DFT results

SiC in F-43m, Si on C's site at the C core of the 90° Shockley partial, Burgers vector 1/6⟨112⟩, line along ⟨110⟩, glide plane (111), core structure: glide set, with the double-period reconstruction, one defect per 12.3 Å of line
functional: HSE06 on r2SCAN geometries
remark: not checked against measurements
thermodynamically stable defect charge state at the core, midgap Fermi level: 0.00 e
thermodynamically stable defect charge state in bulk, midgap Fermi level: 0.00 e
+2/+1 charge-state transition energy at the dislocation core, referenced to the bulk valence band edge: 0.75 eV
+1/0 charge-state transition energy at the dislocation core, referenced to the bulk valence band edge: 0.78 eV
(+1/0) transition level above the bulk valence band maximum for the defect in bulk material: 0.32 eV

GaN in P63mc, Li on Ga's site at the threading edge (a-type) dislocation, Burgers vector 1/3⟨11-20⟩, line along [0001], glide plane (1-100), core structure: 8 ring, one defect per 10.4 Å of line
functional: HSE06 on r2SCAN geometries
remark: not checked against measurements
thermodynamically stable defect charge state at the core, midgap Fermi level: -2 e
thermodynamically stable defect charge state in bulk, midgap Fermi level: -2 e
0/-1 charge-state transition energy at the dislocation core, referenced to the bulk valence band edge: 1.24 eV
-1/-2 charge-state transition energy at the dislocation core, referenced to the bulk valence band edge: 1.49 eV
(+1/0) transition level above the bulk valence band maximum for the defect in bulk material: 0.03 eV
(0/-1) transition level above the bulk valence band maximum for the defect in bulk material: 0.41 eV

interstitial Sn atom in phosphosilicate glass with P/Si ratio 1/8, Fermi level at mid-gap
functional: PBEsol on r2SCAN geometries
remark: not checked against measurements; the glass is a bond-switching model; no lower charge was tried
energetically favoured charge state: 0.00 e

elemental silicon in Fd-3m, Zr substituting for Si at the Lomer dislocation, Burgers vector 1/2⟨110⟩, line along ⟨110⟩, glide plane (001), core structure: 5/7 ring, one defect per 15.4 Å of line
functional: HSE06 on r2SCAN geometries
remark: not checked against measurements; the crystal between the cell's cores is strongly sheared
thermodynamically stable defect charge state at the core, midgap Fermi level: 0.00 e
thermodynamically stable defect charge state in bulk, midgap Fermi level: 0.00 e

gallium(III) antimonide in F-43m, Te substituting for Sb at the Sb core of a 90° Shockley partial, Burgers vector 1/6⟨112⟩, line along ⟨110⟩, glide plane (111), core structure: glide set, with the double-period reconstruction, one defect per 17.3 Å of line
functional: HSE06 on r2SCAN geometries
remark: not checked against measurements; an electronic state is unsure
thermodynamically stable defect charge state at the core, midgap Fermi level: -1 e
thermodynamically stable defect charge state in bulk, midgap Fermi level: 1 e

cadmium(II) telluride in F-43m, Na interstitial at the perfect screw (0°) dislocation, Burgers vector 1/2⟨110⟩, line along ⟨110⟩, core structure: shuffle set, in the middle of a six-membered ring, one defect per 18.5 Å of line
functional: HSE06 on r2SCAN geometries
remark: not checked against measurements
thermodynamically stable defect charge state at the core, midgap Fermi level: 1 e
thermodynamically stable defect charge state in bulk, midgap Fermi level: 1 e
+3/+1 charge-state transition energy at the dislocation core, referenced to the bulk valence band edge: 0.48 eV